Computed values

1. low-density non-crystalline InGaZnO<sub>4</sub> (mass density 5.24 g/cm³), O atom (bonded to 2 In and 1 Ga; 2.91 Å from the defect) at an O vacancy (charge 0; the missing O was bonded to 2 Ga and 1 Zn; nearest metals Ga at 1.4 Å, Ga at 1.6 Å, Zn at 2.2 Å, Ga at 3.3 Å and In at 3.3 Å): LAK on r2SCAN geometries (remark: such values missed their lab check; a learned potential made the glass) ¹⁷O quadrupole coupling constant (C_Q) 5.47 MHz
2. amorphous phase of In-Ga-Zn-O with 1:1:2 cation stoichiometry, O atom (bonded to 2 In, 1 Ga and 1 Zn at 1.95 to 2.26 Å), defect-free, quenched sample 6: r2SCAN meta-GGA (remark: such values missed their lab check; a learned potential made the glass) ¹⁷O quadrupole coupling constant (C_Q) -2.62 MHz, η (EFG) 0.85
3. amorphous phase of In-Ga-Zn-O with 3:1:2 cation stoichiometry, O atom (bonded to 1 In, 2 Ga and 1 Zn; 3.42 Å from the defect) at an O vacancy holding two H (charge 0; as two H on metals; the missing O was bonded to 2 In and 1 Ga; nearest metals In at 1.8 Å, Ga at 2.1 Å, In at 2.4 Å, Ga at 3.1 Å and Zn at 3.4 Å): HSE06 on r2SCAN geometries (remark: such values missed their lab check; a learned potential made the glass; includes a lasting rearrangement of the glass) ¹⁷O quadrupole coupling constant (C_Q) 3.54 MHz
4. amorphous phase of In-Ga-Zn-O with 1:3:2 cation stoichiometry, O atom (of a hydroxyl; neighbours Ga at 1.88 Å (which has 4 O), Zn at 1.97 Å (4 O), Zn at 2.39 Å (5 O); H at 0.981 Å; 0.98 Å from the defect) at interstitial H (charge +1; as a hydroxyl; nearest metals Ga at 2.3 Å, Zn at 2.4 Å, Zn at 2.7 Å, Zn at 2.7 Å and Ga at 3.2 Å): HSE06 on r2SCAN geometries (remark: such values missed their lab check; a learned potential made the glass; the sign means little, as η is near 1) ¹⁷O quadrupole coupling constant (C_Q) 5.53 MHz, η (EFG) 0.96
5. amorphous phase of In-Ga-Zn-O with 5:1:6 cation stoichiometry, O atom (bonded to 1 In and 3 Zn; 3.68 Å from the defect) at interstitial H (charge -1; as a hydroxyl; nearest metals In at 2.5 Å, In at 2.6 Å, Zn at 2.6 Å, Zn at 2.7 Å and In at 2.9 Å): r2SCAN meta-GGA (remark: such values missed their lab check; a learned potential made the glass; it may ionize in a larger cell; metals trap two of the electrons, and in HSE06 such forms are almost never as stable as charge +1; includes a lasting rearrangement of the glass; the sign means little, as η is near 1) ¹⁷O quadrupole coupling constant (C_Q) 3.21 MHz, η (EFG) 0.95
6. amorphous phase of In-Ga-Zn-O with 2:1:1 cation stoichiometry, O atom (bonded to 1 Ga and 3 Zn; 2.82 Å from the defect) at interstitial H (charge -1; as H on metal; nearest metals Ga at 1.7 Å, Ga at 1.7 Å, Ga at 2.8 Å, Ga at 3.1 Å and Zn at 3.3 Å): r2SCAN meta-GGA (remark: such values missed their lab check; a learned potential made the glass; usually not the lowest form at this charge; the sign means little, as η is near 1) ¹⁷O quadrupole coupling constant (C_Q) 2.25 MHz, η (EFG) 0.94
7. amorphous phase of In-Ga-Zn-O with 4:2:3 cation stoichiometry, O atom (bonded to 1 In, 1 Ga and 1 Zn at 1.84 to 2.09 Å), defect-free, quenched sample 1: r2SCAN with semicore states (remark: such values missed their lab check; a learned potential made the glass) ¹⁷O quadrupole coupling constant (C_Q) 4.24 MHz
8. amorphous phase of In-Ga-Zn-O with 4:1:1 cation stoichiometry, O atom (bonded to 3 In; 3.18 Å from the defect) at an O vacancy (charge +2; the missing O was bonded to 4 In; nearest metals In at 2.2 Å, In at 2.2 Å, In at 2.7 Å, In at 3.4 Å and In at 3.7 Å): r2SCAN meta-GGA (remark: such values missed their lab check; a learned potential made the glass; includes a lasting rearrangement of the glass) ¹⁷O quadrupole coupling constant (C_Q) 4.84 MHz, η (EFG) 0.37
9. a-In-Ga-O (cation ratio In:Ga = 3:1), O atom (bonded to 2 In and 1 Ga at 1.88 to 2.12 Å), defect-free, quenched sample 3: r2SCAN meta-GGA (remark: such values missed their lab check; a learned potential made the glass) ¹⁷O quadrupole coupling constant (C_Q) -3.96 MHz, η (EFG) 0.79
10. a-In-Zn-O (cation ratio In:Zn = 1:3), O atom (bonded to 3 Zn at 1.88 to 1.96 Å), defect-free, quenched sample 1: HSE06 on r2SCAN geometries (remark: such values missed their lab check; a learned potential made the glass; the sign means little, as η is near 1) ¹⁷O quadrupole coupling constant (C_Q) 3.92 MHz
11. amorphous phase of In-Ga-Zn-O with 2:2:1 cation stoichiometry, O atom (bonded to 3 In and 1 Ga; to 3 In without the defect; 3.05 Å from the defect) at interstitial H (charge +1; as a hydroxyl; nearest metals Ga at 2.3 Å, Zn at 2.5 Å, Zn at 2.9 Å, In at 3.0 Å and In at 3.1 Å): HSE06 on r2SCAN geometries (remark: such values missed their lab check; a learned potential made the glass) ¹⁷O quadrupole coupling constant (C_Q) -1.56 MHz
12. amorphous phase of In-Ga-Zn-O with 1:2:1 cation stoichiometry, O atom (bonded to 1 In, 2 Ga and 1 Zn; 2.98 Å from the defect) at interstitial H (charge -1; as a hydroxyl; nearest metals Zn at 2.3 Å, Zn at 2.4 Å, Ga at 2.5 Å, In at 2.7 Å and In at 3.0 Å): HSE06 on r2SCAN geometries (remark: such values missed their lab check; a learned potential made the glass; metals trap two of the electrons, and in HSE06 such forms are almost never as stable as charge +1) ¹⁷O quadrupole coupling constant (C_Q) 3.93 MHz